Simulation summary

We ran rev-vdW-DF2 on an ordered monolayer of the carboxylic acid C7HF5O2 (R-COOH → RCOO* + H*, R = pentafluorophenyl, H* on a surface anion) on bare Cu<sub>2</sub>O(111) surface (areal density 2.15 nm⁻², 2-molecule supercell) (remark: this kind of calculation missed its lab check; such changes were mostly too negative; a non-stoichiometric surface may be more stable; protons moved, so the layer isn't quite the equation's product; includes a rearrangement of the surface) and found that its change in work function on coating (the step in the vacuum level, with no band bending) is 0.14 eV. We ran optB88-vdW on rev-vdW-DF2 geometries on an ordered monolayer of the thiol C11H25NS (R-SH → RS* + H*, R = 11-aminoundecyl, H* on a surface anion) on adsorbate-free anatase TiO<sub>2</sub>(101) (areal density 2.58 nm⁻², 1-molecule supercell) (remark: this kind of calculation missed its lab check; such changes were mostly too negative; protons moved, so the layer isn't quite the equation's product) and found that its change in work function on coating (the step in the vacuum level, with no band bending) is -1.07 eV. When an ordered monolayer of the phosphonic acid C18H39O3P (R-PO(OH)2 → RPO3H* + H*, R = octadecyl, H* on a surface anion) on bare AlN(10-10) (2.59 molecules per nm², 2 per cell) is calculated with rev-vdW-DF2 (remark: this kind of calculation missed its lab check; such changes were mostly too negative; protons moved, so the layer isn't quite the equation's product), the change in work function on coating (the step in the vacuum level, with no band bending) is 1.05 eV. When an ordered monolayer of the phosphonic acid C12H11O3P (R-PO(OH)2 → RPO3H* + ½ H2, R = biphenyl-4-yl) on pristine (0001) facet of Co (areal density 3.17 nm⁻², 1-molecule supercell) is calculated with BEEF-vdW on rev-vdW-DF2 geometries (remark: this kind of calculation missed its lab check; such changes were mostly too negative), the change in work function on coating is -1.43 eV. We ran BEEF-vdW on rev-vdW-DF2 geometries on an ordered monolayer of the thiol C11H25NS (R-SH → RS* + ½ H2, R = 11-aminoundecyl) on pristine (111) facet of Ni (areal density 4.81 nm⁻², 1-molecule supercell) (remark: this kind of calculation missed its lab check; such changes were mostly too negative) and found that its change in work function on coating is -2.19 eV. We ran optB88-vdW on rev-vdW-DF2 geometries on an ordered monolayer of the alkene C8H7F9 (Ge-H* + R-CH=CH2 → Ge-CH2CH2R*, R = 1H,1H,2H,2H-perfluorohexyl) on 2×1 reconstruction of Ge(100) with one H at each end of every dimer (areal density 3.13 nm⁻², 2-molecule supercell) (remark: this kind of calculation missed its lab check; such changes were mostly too negative) and found that its change in work function on coating (the step in the vacuum level, with no band bending) is 0.07 eV. When an ordered monolayer of the sulfonic acid C4H10O3S (R-SO3H → RSO3* + ½ H2, R = butyl) on pristine (110) facet of Ta (areal density 4.35 nm⁻², 1-molecule supercell) is calculated with r²SCAN+rVV10 on rev-vdW-DF2 geometries (remark: this kind of calculation missed its lab check; such changes were mostly too negative), the change in work function on coating is -3.72 eV. When an ordered monolayer of the phosphonic acid C6H7O3P (R-PO(OH)2 → RPO3* + H2, R = phenyl) on pristine (111) facet of Ag (areal density 4.63 nm⁻², 2-molecule supercell) is calculated with optB88-vdW on rev-vdW-DF2 geometries (remark: this kind of calculation missed its lab check; such changes were mostly too negative; noisy by about 0.05 eV), the change in work function on coating is 0.26 eV.